[HfF₃(OH)(H₂O)₂](aq) + HF(aq) = [HfF₄(H₂O)₂](aq) + H₂O; DLPNO-CCSD(T)/CBS//B3LYP-D4 plus ωB97M-V/SMD solvation with no outer waters (remark: not checked against measurements, and ωB97M-V/SMD's mean absolute error on binding constants is 8.1 log units); logarithm of the equilibrium constant (log_10 K) at 25 °C 10.4
CH₃C(CH₂)NC* → CH₂C(CH₂)NC* + H* on Ni/Si-terminated NiSi(111); rev-vdW-DF2 (remark: this method missed its lab check; the surface itself rearranges; the barrier may be far too high, as the path may not begin at the reactant's lowest pose); forward activation barrier from the adsorbed reactant 1.34 eV
β-Si₃N₄(0001) surface terminated with 6.0 OH nm⁻² and 6.0 NH nm⁻², reaction C4H12NSi* + H2 → C4H13NSi + H* at a full inhibitor layer of bis(dimethylamino)dimethylsilane (bound by SiMe2(NMe2)2 + H* → SiC4H12N* + C2H7N; 2.0 per nm²), 1.50 nm² cell; ωB97M-V//r2SCAN+rVV10 (remark: r2SCAN+rVV10 missed its lab check on layers' densities and losses; the slab has a lower form); surface reaction barrier starting from the adsorbed state 2.70 eV; ETS relative to the separated reactants 2.66 eV; reaction energy to the adsorbed products, relative to the separated reactants 1.16 eV; net reaction energy with reactants and products at infinite separation 1.79 eV; product desorption energy 0.63 eV
W-doped Ir(111) (one substitutional dopant, site 4.4 Å below the surface); rev-vdW-DF2 (remark: this method missed its lab check on pure metals); substitution energy of W for Ir relative to bulk W and bulk Ir -1.28 eV
AlN(10-10), with one F on each top Al and one H on each top N, etch step *Al + *NH + HCl(g) + H2O(g) → *Al-Cl + *NH-H + H2O(g) (HCl splitting its H-Cl bond over Al and NH, with H2O as the proton's relay), 0.93 nm² cell; RPBE//r2SCAN+rVV10 (remark: not checked against measurements; other bonds change too); reaction energy E_rxn (separated reactants to separated products, best of the sites sampled) 2.00 eV
amorphous TiO2 with 4.1 OH per nm², reaction Hf(NMe2)4 → Hf(NMe2)3* + NMe2* (Hf(NMe2)4 = tetrakis(dimethylamido)hafnium), 1.46 nm² cell, gas at 10 Pa; transition-state theory on optB88-vdW//r2SCAN+rVV10 (remark: r2SCAN+rVV10 missed its lab check on sticking probabilities; one patch of a glass that a learned potential made; the product can fall back, so it assumes a further step that takes 1 s; with estimated vibrations); log10 of the net rate per site in s⁻¹ at 150 °C, for this reaction in the absence of competing ones -4.8; log10 of the net rate per site in s⁻¹ at 250 °C, for this reaction in the absence of competing ones -3.7; log10 of the net rate per site in s⁻¹ at 350 °C, for this reaction in the absence of competing ones -5.7; log10 of the net rate per site in s⁻¹ at 450 °C, for this reaction in the absence of competing ones -7.5
O interstitial in amorphous Ga-Zn-O (Ga:Zn = 1:2), at a site where it rests at charge 0 as a peroxide ion, with O bonded to Ga at 1.90 Å, Zn at 2.08 Å, and O bonded to Zn at 1.92 Å, Zn at 1.98 Å, Fermi level at the conduction band minimum, against ½O2; DD-PBE0 (remark: a learned potential made the glass; not checked against measurements, and a related check on crystals missed; a single hole may be bound too weakly; one site in one model; a lower form of another sort isn't counted); E_f (q = -1) -0.59 eV
O-covered Al(110) at a coverage of 1.1 O atoms/nm², starting from the clean surface, removal of one surface atom as Al(g), 0.90 nm² cell; RPBE//r2SCAN+rVV10 (remark: not checked against measurements; an upper bound); E_rem, lowest value among the sites found, any ligands sourced from the surface 3.41 eV
reaction Sc(C2H5)Cp2* → Sc(C2H4)Cp2* + H* on Al/Sc-terminated Al3Sc(111); optB88-vdW//rev-vdW-DF2 (remark: this method puts whole depositions too far uphill); reaction energy with each species adsorbed separately -0.08 eV
single gas-phase pair of neutral Co and Pd atoms, lowest electronic state found, classical scattering by the repulsive part of the potential, by centre-of-mass energy; scalar-relativistic CCSD(T) (remark: not checked against measurements; less sure, as one determinant describes the pair poorly); diffusion cross-section Q⁽¹⁾ at E = 100 eV 3.91 Å²; diffusion cross-section Q⁽¹⁾ at E = 300 eV 2.47 Å²; diffusion cross-section Q⁽¹⁾ at E = 1000 eV 1.39 Å²; diffusion cross-section Q⁽¹⁾ at E = 3000 eV 0.758 Å²
Ru in P63/mmc, cleavage through a sheet of interstitial H in the (0001) plane, 31.58 H per nm² or 2 per primitive cell of the plane, neutral cell, cut between atomic planes 2.13 Å apart; RPBE on rescaled r2SCAN geometries (remark: not checked against measurements); change in the work of rigid separation from the pure host value, per hydrogen atom -0.38 eV; peak cohesive stress in unrelaxed cleavage, approximated by the stress at r2SCAN's peak-stress opening 27.6 GPa; relative change in cohesive strength vs. the pure crystal (estimated at the r2SCAN peak-stress separation) -19.0 %
4H-SiC, F_C–B_Si pair, 4H polytype, charge +2, Cs symmetry, atom: the defect's B, with 3 C as neighbours; r2SCAN; Einstein wavenumber ν̃_E in the stiffest direction with the remaining atoms held fixed 761 cm⁻¹; middle principal Einstein frequency of the atom with the rest of the lattice held fixed 749 cm⁻¹; lowest vibrational wavenumber from the single-atom partial Hessian (all other atoms frozen) 639 cm⁻¹
the gas-phase reaction ScCp3 + HF → ScCp2F + CpH; transition-state theory on ωB97M-V//PBE0-D3(BJ) (remark: not checked against measurements; the reactants first form a complex; the barrier from the reactants' complex may be much higher; at the collision or kT/h limit); log10(k′/s⁻¹), with k′ the pseudo-first-order rate constant at 100 Pa co-reactant and 400 °C 6.9
Ga₂O₃ in the amorphous state, O atom (bonded to 3 Ga at 1.84 to 2.10 Å), defect-free, quenched sample 2; HSE06 on r2SCAN geometries (remark: such values missed their lab check; a learned potential made the glass); ¹⁷O QCC (C_Q) 3.93 MHz
HNEt2 adsorbed on α-quartz SiO2(0001) with 9.7 geminal silanols per nm², coverage 0.70 per nm², reacted: C4H12N (with H from the surface, unbound); rev-vdW-DF2//r2SCAN+rVV10 (remark: the same calculation in r2SCAN+rVV10 missed its lab check; other products may be lower); ΔE_ads, reactive, from the gas phase (exothermic < 0) -0.92 eV
the reaction CH2C* + O* → CHC* + OH* on Pt(111); rev-vdW-DF2 (remark: not checked against measurements); reaction energy with each species adsorbed separately 0.90 eV
gas-phase reaction TeH(vinyl) → TeH + vinyl; ωB97M-V//PBE0-D3(BJ) (remark: not checked against measurements; spin-orbit coupling is treated only roughly); DH_298 (bond dissociation enthalpy) 250.1 kJ/mol; Gibbs free energy change of the reaction at 298 K and 1 bar 208 kJ/mol; Gibbs free energy change of the reaction at 500 K and 1 bar 179 kJ/mol; Gibbs free energy change of the reaction at 700 K and 1 bar 151 kJ/mol
cubic Cu in Fm3̄m, Mo-S complex formed by replacing two Cu atoms with one Mo and one S, 108-site supercell, 2.38 Å apart, on lattice sites 2.53 Å apart, sharing 4 host neighbours; r2SCAN (remark: this method missed its lab check on indium's pairs in Cu and Ag; the interaction reaches far, so further shells and periodic images may matter); binding energy (positive for attraction) 0.311 eV
bare W(110), tetraisopropoxohafnium adsorbed on a full inhibitor layer of acetic acid (bound by AcOH → C2H3O2* + ½ H2; 7.4 per nm²), 1.48 nm² cell, gas at 10 Pa; transition-state theory on rev-vdW-DF2//r2SCAN+rVV10 (remark: not checked against measurements; with estimated vibrations); log10(θ) at adsorption-desorption equilibrium for the intact molecule, 250 °C, reactions ignored -9.7
single gas-phase pair of neutral N and Ca atoms, lowest electronic state found, head-on collision, by centre-of-mass energy; scalar-relativistic LDA (remark: not checked against measurements); r_min at 3000 eV 0.2055 angstrom
a-InGaZnO₄ (low density, 4.75 g/cc), O atom (bonded to 1 In, 1 Ga and 2 Zn at 1.88 to 2.29 Å), defect-free, quenched sample 1; r2SCAN with semicore states (remark: such values missed their lab check; a learned potential made the glass); ¹⁷O QCC (C_Q) -3.42 MHz
XeF2 adsorbed on bare α-Al2O3(0001), coverage 0.73 per nm², reacted: split into Xe (on Al) and 2 × F (on Al), 2 Xe-F bonds opened; rev-vdW-DF2//r2SCAN+rVV10 (remark: not checked against measurements; other products may be lower); ΔE_ads, reactive, from the gas phase (exothermic < 0) -3.97 eV
pre-reaction complex of the gas-phase oxidative addition Co(CO)₂(NO) + CH₃OH → CoH(CH₃O)(CO)₂(NO), singlet; ωB97M-V//ωB97X-D3(BJ) (remark: not checked against measurements; spin-contaminated); 298 K enthalpy referenced to the isolated reactants -61.2 kJ/mol
SiClOCH(CH₂N(CH₃)₂)(CH₃)* on NiSi₂(111) (Si-terminated); rev-vdW-DF2; sum of net atomic Bader charges over the adsorbate -0.46 e; change in work function due to adsorption of one adsorbate per 1.15 nm² -1.12 eV; highest harmonic wavenumber of the adsorbate 3045 cm⁻¹